N-doped Si3Ge (P-4m2, 1.04% of Si sites substituted, 3.8×10²⁰ cm⁻³) (ordered alloy, neutral dopants repeated periodically, site with 4 Si neighbors, r2SCAN lattice constants of the undoped host, site symmetry m (Cs), SOC neglected) was studied in r2SCAN (remark: not checked against measurements; another form is close in energy, and other methods may prefer it), where its conduction valley energy at k = 0.33·Z (from Γ) relative to the CBM in the undoped host equals 0.189 eV.